{"formula": "HfZr2TiO8", "sg": "I-4", "case": "Sb(Ti) defect, on 1 of 4 sublattice sites", "xc": "HSEsol", "theoretical widest gap in the density of states around EF [eV]": 2.857, "theoretical HOMO-LUMO energy gap ΔEHL [eV]": 1.079, "total spin moment ms of the cell [μB]": 1, "largest atomic spin magnetic moment [μB]": 0.252}
{"formula": "MoNi", "sg": "P4/mmm", "case": "W(Mo) defect, doped with 6.25% tungsten and biaxially strained by +1.6% in the (001) plane", "xc": "PBEsol", "density of states within about 0.4 eV of the Fermi energy [states/eV per atom]": 1.016}
{"formula": "K6MnO4", "sg": "P63mc", "case": "neutral O vacancy (8-fold site), 44-atom cell", "xc": "PBEsol", "total spin moment ms of the cell [μB]": 20, "largest atomic spin magnetic moment [μB]": 3.613}
{"formula": "Pb3SnGe2P6", "sg": "P31m", "xc": "r2SCAN+D3(BJ)", "remark": "doubtful: the cell and its end members may not have kept one structure", "formation energy referenced to the P3m1 phases of PbSnP2 and PbGeP2 [meV atom⁻¹]": -4.511}
{"formula": "Al2CO (aluminium monoxycarbide)", "sg": "P-6m2", "xc": "HSE06", "theoretical widest gap in the density of states around EF [eV]": 3.024, "theoretical HOMO-LUMO energy gap ΔEHL [eV]": 3.024}
{"formula": "BaFeF4", "sg": "Cmc21", "case": "Cu(Fe) defect, on 1 of 4 sublattice sites", "xc": "PBE", "total spin moment ms of the cell [μB]": 13, "largest atomic spin magnetic moment [μB]": 3.488}
{"formula": "LiCuClBr (11-20)", "sg": "P3m1", "case": "11.6-Å-thick slab", "xc": "PET-OMAD-S (machine-learned potential)", "specific surface energy [J/m2]": 0.04}
{"formula": "YScTa2O8", "sg": "P2", "case": "Hf(Sc) defect, on 1 of 4 sublattice sites", "xc": "r2SCAN", "remark": "doubtful", "substitution energy [eV]": 1.83}